Calculations on the (100) NiPt2Co surface (space group I4/mmm, No. 139) (9.4 Å thick) with DFT (LDA) yield a calculated bandgap energy of 0.00 eV.

Calculations on the (101) CoCdOS surface (space group P4/nmm, No. 129) (10.2 Å thick) with DFT-HSE06 (remark: doubtful) yield an electron affinity χ of 4.00 eV.

Calculations on Mg(i)^{0} in Al3Mg9Ba (space group P-1, No. 2) (relative to the pure elements, supercell of 26 atoms) with r2SCAN+SOC (remark: doubtful: it includes the strain energy of another functional's geometry) yield a formation energy E_f of 1.61 eV.

Calculations on the (110) Al7Ti3 surface (space group C2/m, No. 12) (11.2 Å thick) with DFT (LDA) yield a DOS near EF (about ±0.2 eV) of 0.524 states/eV per atom.

With DFT-r2SCAN, we obtain for CuNaP6O16 (space group C2/m, No. 12) an average electron effective mass of 0.67 mₑ.

Calculations on Mg substituting for In (next to 1 As and 3 Sb) in InAlAsSb (space group P3m1) (1 in 8) with DFT (LDA) (remark: doubtful: it includes the strain energy of another functional's geometry) yield a ΔE_sub of -0.31 eV.

Calculations on a film, in (110) orientation, of SnBeSb2 (around 11 Å in thickness, indices relative to the ordered structure's axes, outermost Sb exchanged for Bi) with DFT-PBEsol yield a mean distance to the closest neighbouring atom of 2.531 Å, a thickness between the outermost atoms of 9.485 Å and a separation between a replacement atom and the closest atom in the rest of the thin film of 2.478 Å.

Calculations on In2Ni12MoV (space group I4/mmm, No. 139) with DFT-PBEsol yield a DOS near EF (about ±0.4 eV) of 0.764 states/eV per atom.

Calculations on a film, in (010) orientation, of Zn5Pd6Y (film thickness ca. 12 Å, Miller indices {110} in the underlying tetragonal lattice, Li substitution at the outermost Pd positions) with DFT-PBEsol yield a DOS near EF (about ±0.2 eV) of 0.469 states/eV per atom.

With DFT-r2SCAN, we obtain for v(Ru)^{0} in NiRuY2 (space group Fm-3m, No. 225) (32-atom simulation cell) a mean outward displacement of first-shell atoms from the defect site of 0.008 Å and a maximum change in position of a host atom of 0.036 Å.

With DFT-r2SCAN, we obtain for the (100) surface of Rb2UO4 (space group I4/mmm) (6.5 Å film) an E_surf of 0.64 J m-2.

Calculations on the (10-10) Bi2NiAu surface (space group P-3m1, No. 164) (3.8 Å thick) with HSEsol+SOC yield a calculated bandgap energy of 0.00 eV.

Calculations on Ni4Pd3Co (space group I4/mmm, No. 139) with EAM (force field) yield an elastic constant C44 of 80.31 GPa, an isotropic Poisson ratio (VRH) of 0.348, a longitudinal sound speed in the polycrystalline material of 4.715 km s⁻¹, a polycrystalline transverse sound velocity of 2.275 km s⁻¹ and a Debye temperature (elastic) of 326.8 K.

Calculations on a film, in (101) orientation, of Al2CuSc3 (roughly 12 Å in thickness, a {310} face of the cubic parent, outermost aluminum substituted with indium) with DFT-PBEsol yield an E_vac − EF of 3.58 eV.

With DFT-PBEsol, we obtain for the (101) Sn4AuIr surface (space group P4/mmm, No. 123) (7.5 Å thick) an E_surf of 0.61 J m-2.

Calculations on Zn(Ga) (site 2 of 8) in ordered GaP0.125As0.875 (space group Cm, No. 8) (substitution level 1/16) with N12 yield a ΔE_sub of 0.86 eV.

Calculations on Cl(O) (site 2 of 2) in Sn2TiO6 (space group P4_2/mnm, No. 136) (substitution level 1/24) with PBEsol+U yield a net spin magnetization integrated over the cell of 0.999 μB and a highest spin moment of any atom of 0.407 μB.

Calculations on Zr(Ti) in CuNiWTi (space group P4mm, No. 99) (with 12.5% zirconium) with DFT-PBEsol yield a net spin magnetization integrated over the cell of 0.000 μB and a highest spin moment of any atom of 0.000 μB.

Calculations on the (001) thallium nickelate surface (space group Pnma, No. 62) (10.4 Å thick) with HISS yield an IP of 7.21 eV.

Calculations on a neutral Mg vacancy in MgVSiO5 (space group Cc) (32-atom cell) with DFT-HSE06 (remark: doubtful) yield a calculated largest energy gap near the Fermi level of 1.153 eV.

With MACE-MPA-0 (machine-learned potential), we obtain for InRuZr6 (space group R-3, No. 148) an elastic constant C44 of 39.23 GPa, an isotropic Poisson ratio (VRH) of 0.314, a longitudinal sound speed in the polycrystalline material of 4.531 km s⁻¹, a polycrystalline transverse sound velocity of 2.360 km s⁻¹ and a Debye temperature (elastic) of 283.5 K.

Calculations on v(Hf)^{0} (site 2 of 3) in TiHf5N6 (space group P2/m, No. 10) (relative to the pure elements, supercell of 24 atoms) with DFT-r2SCAN yield a formation energy E_f of 1.62 eV.

Calculations on a neutral Si vacancy (site 4 of 7) in Sn5Si7 (space group Pmm2) (24-atom cell, Sn-rich) with DFT-PBEsol yield a formation energy E_f of 2.17 eV.

With DFT-PBEsol, we obtain for the (11-20) BiIr2O6 surface (space group P-31m, No. 162) (5.3 Å thick) (remark: not the ground state; doubtful) an E_vac − EF of 5.61 eV.

Calculations on CoLa2Ge2 (space group C2/m, No. 12) with PET-OMat-S (machine-learned potential) yield a GH of 28.24 GPa, a polycrystalline Young's modulus (Hill) of 74.48 GPa, an isotropic Poisson ratio (VRH) of 0.319, a longitudinal sound speed in the polycrystalline material of 3.937 km s⁻¹, a polycrystalline transverse sound velocity of 2.031 km s⁻¹ and a Debye temperature (elastic) of 236.8 K.

With DFT-HSE06, we obtain for PbFAt (space group P4/nmm) a calculated bandgap energy of 2.26 eV.

Calculations on a 2D sheet of SnGeTe3 (space group P-31m, No. 162) (2-layer) with HISS yield a DOS near EF (about ±0.2 eV) of 0.366 states/eV per atom.

With DFT-r2SCAN, we obtain for Ta2MoGe2Si4 (space group C2) a formation energy per atom of -0.31 eV per atom.

With optPBE-vdW, we obtain for Hf4SeSTe6 (space group P3m1) a V/N of 30.5 Å^3/atom.

With BEEF-vdW, we obtain for Bi substituting for Li in ferroelectric LiTaO3 (space group R3c) (12.5% Bi) (remark: doubtful: the moment doesn't fit the electron count, so bands are partly filled on this k-mesh) a net spin magnetization integrated over the cell of 0.665 μB and a highest spin moment of any atom of 0.087 μB.

With DFT-PBEsol, we obtain for the (110) calcium metastannate surface (space group Cmcm, No. 63) (12.0 Å thick) an electron affinity χ of 4.02 eV.

Calculations on NiAg8 (space group I4/mmm) with PBEsol+DMFT yield a highest long-lived on-site d-electron moment in the paramagnetic (PM) phase of 0.481 μB and an instantaneous d-shell moment (maximum over sites) of 0.989 μB.